First-principles data

formula; symmetry; functional; result
GaPdNaO4; Imma, no. 74; r2SCAN; "occupation n_2p per O atom 4.9; occupied O 2p band center relative to the valence band maximum -2.79 eV"
Mn3Fe2WP6O24; P1, no. 1; r2SCAN+U; "density-of-states mass of conduction electrons 6.2 m₀; effective conduction band density of states (300 K) 3.8e+20 cm⁻³; CB1–CB2 separation within the CBM spin channel 0.01 eV; energy separation to the opposite-spin conduction band minimum 0.50 eV; effective mass of holes 7.5 m₀; m_h* (DOS) 6.1 m₀"
InCu2Tm; Fm-3m, no. 225; r2SCAN; "average QTAIM charge of Tm 1.49 e; average QTAIM charge of Cu -0.64 e; average QTAIM charge of In -0.20 e"
ZnPtBa; Pnma, no. 62; r2SCAN; total DOS at the Fermi energy calculated with SOC 0.33 per eV per atom